gas-phase reaction WBr6 → WBr5 + Br by PBE0-D3(BJ) -> W-Br distance to the leaving ligand in the reactant 2.446 Å, total Wiberg-Mayer bond order to the leaving ligand 0.96, relaxed force constant of the bond that breaks 169 N/m, Bader charge on the leaving ligand in the reactant -0.37 e, electronic dissociation energy to unrelaxed fragments 257 kJ/mol